crystal & symmetry & system & functional & volume [Å³/atom] \\
\hline
orthorhombic ordered PtSe$_{0.5}$S$_{0.5}$ & Fmmm & -1.5% axial strain in the [100] direction & rev-vdW-DF2 & 20.3 \\
orthorhombic RhPt$_2$NiAl$_4$ & Cmmm & - & r2SCAN & 13.5 \\
TaWN2 & Cmc21 & - & PBEsol & 10.3 \\
cubic CuSbSn & F$\bar{4}$3m & - & PET-OMAD-S (machine-learned potential) & 22.5 \\
monoclinic ordered Sc$_{0.5}$In$_{0.5}$N & C2/m & +1.2% axial strain in the [001] direction & PBEsol & 11.9 \\
trigonal In$_6$PSb$_5$ & P3m1 & - & LDA & 32.2 \\
Ba3CaTe4 & Cmmm & +1% biaxial strain in the (001) plane & PBEsol & 39.7 \\
SrCa2Te3 & P-3m1 & - & PBEsol & 32.8 \\